When the (0001) surface of Mg3YCu3 in P63/m (4.4 Å film) is calculated with HISS, the work function is 3.95 eV. When the (0001) surface of Au3Ag in P63/mmc (4.8 Å film) is calculated with r2SCAN+rVV10 (remark: doubtful), the work function is 5.28 eV. When SrNi2Ge(11-20) surface in R-3m (film 4.1 angstroms in thickness) is calculated with r2SCAN meta-GGA, the work function is 3.37 eV. When the (010) surface of CoCu2Al4 in Cm (4.1 Å film) is calculated with r2SCAN meta-GGA (remark: doubtful), the work function is 4.31 eV. We ran DFT (PBEsol) on Au2Al(010) surface in Cmc2_1 (film 17.7 angstroms in thickness) (remark: doubtful) and found that its work function is 4.75 eV. When IrCo2Ga(110) surface in F-43m (film 6.2 angstroms in thickness) is calculated with vdW-DF, the work function is 4.76 eV. We ran DFT (PBEsol) on the (11-20) surface of SrAl2H2 in P-3m1 (9.0 Å film) and found that its work function is 3.70 eV. When In3SnBi(001) surface in C2/m (film 10.6 angstroms in thickness) is calculated with r2SCAN meta-GGA, the work function is 4.04 eV. When Pd6Ge2As(10-10) surface in P-62m (film 5.9 angstroms in thickness) is calculated with HSE06 hybrid DFT, the work function is 4.51 eV. We ran HSE06 hybrid DFT on LaPd2SbP(100) surface in P4/nmm (film 8.9 angstroms in thickness) and found that its work function is 4.17 eV. When the (010) surface of Ag2GaS3 in Cc (12.0 Å film) is calculated with r2SCAN meta-GGA, the work function is 6.16 eV. We ran r2SCAN meta-GGA on the (11-20) surface of LaCrAs2 in R-3m (4.0 Å film) and found that its work function is 3.60 eV. When ThNiAl(10-10) surface in P-62m (film 12.0 angstroms in thickness) is calculated with rVV10, the work function is 3.30 eV. When BaIn3Bi(100) surface in I4mm (film 4.9 angstroms in thickness) is calculated with DFT (PBEsol) (remark: doubtful: the cells may differ in a second way, such as a distortion that only some of them made, so their differences needn't come from the stated change), the work function is 3.47 eV. When Pt8Ni(001) surface in I4/mmm (film 3.9 angstroms in thickness) is calculated with DFT (PBEsol), the work function is 5.77 eV. We ran DFT (PBEsol) on the (110) surface of Hf2Se3 in P21/m (12.7 Å film) (remark: doubtful: the cell's symmetry or starting geometry may have kept it from a lower structure) and found that its work function is 3.44 eV.